First-principles data

When the reaction O-H* + Mn(iPr-amd)2 → O-Mn(iPr-amd)* + HiPr-amd (Mn(iPr-amd)2 = bis(N,N'-diisopropylacetamidinato)manganese) at a full inhibitor layer of (dimethylamino)trimethylsilane (bound by SiMe3(NMe2) + H* → SiC3H9* + C2H7N; 2.8 per nm²) on amorphous SiO2 with 4.1 OH/nm² (1.45 nm² cell, gas at 10 Pa) is calculated with transition-state theory on rev-vdW-DF2//r2SCAN+rVV10 (remark: not checked against measurements; a higher saddle may lie on the way; one patch of a glass that a learned potential made; the slab has a lower form; with estimated vibrations), the log10 of the net turnover frequency in s⁻¹ at 150 °C, neglecting competing reactions is -38.5, the log10 of the net turnover frequency in s⁻¹ at 250 °C, neglecting competing reactions is -32.4 and the log10 of the net turnover frequency in s⁻¹ at 350 °C, neglecting competing reactions is -28.3.
When the reaction [C4H9S]* + MoO2Cl2 → Cl* + [C4H9S]MoO2Cl at a full inhibitor layer of butanethiol (bound by BuSH + F* → C4H9S* + HF; 4.2 per nm²) on a-HfO2 (F coverage: 6.7 nm⁻²) (1.19 nm² cell) is calculated with optB88-vdW//r2SCAN+rVV10 (remark: not checked against measurements; one patch of a glass that a learned potential made; the slab has a lower form), the energy change of reaction from isolated reactants to adsorbed products is -0.85 eV and the reaction energy including product desorption, relative to the separated reactants is 0.52 eV.
When bis(ethylcyclopentadienyl)ruthenium adsorbed on a full inhibitor layer of (dimethylamino)trimethylsilane (bound by SiMe3(NMe2) → SiC5H14N* + ½ H2; 2.2 per nm²), less one molecule per cell, on bare Ru(10-10) (0.92 nm² cell, gas at 10 Pa) is calculated with transition-state theory on r2SCAN+rVV10 (remark: not checked against measurements; crowded by its periodic images; its electronic state is in doubt; r2SCAN+rVV10's magnetism here may be an artefact; with estimated vibrations), the common logarithm of the fraction of sites occupied by the intact molecule at equilibrium at 250 °C, disregarding reactions is -1.5.
When the reaction C4H11O3Si* + H2O → Si(nBu)(OH)3 + OH* at a full inhibitor layer of butyltrihydroxysilane (bound by Si(nBu)(OH)3 → SiC4H11O3* + ½ H2; 5.4 per nm²) on clean (110) surface of tungsten (1.48 nm² cell) is calculated with optB88-vdW//r2SCAN+rVV10 (remark: r2SCAN+rVV10 missed its lab check on layers' densities and losses; other bonds change too), the reaction energy including product desorption, relative to the separated reactants is 2.20 eV.
We ran r2SCAN+rVV10 on the reaction Rh(acac)3 → C15H20O6Rh* + H* (by C-H scission; Rh(acac)3 = tris(acetylacetonato)rhodium) on bare Cu(111) (1.48 nm² cell) (remark: not checked against measurements) and found that its energy change of reaction from isolated reactants to adsorbed products is -1.14 eV.
When the reaction [C6H6N]* + CCTBA → [C6H6N]Co2(CO)5(C6H10)* + CO (CCTBA = dicobalt hexacarbonyl tert-butylacetylene) at a full inhibitor layer of aniline (bound by aniline → C6H6N* + ½ H2; 4.5 per nm²), less one molecule per cell, on pristine (100) surface of TiN (1.78 nm² cell) is calculated with r2SCAN+rVV10 (remark: not checked against measurements; from a constrained structure, not a true saddle), the energy of the transition state with respect to the separated reactants is 2.03 eV and the activation energy E_a referenced to the adsorbed state is 2.89 eV.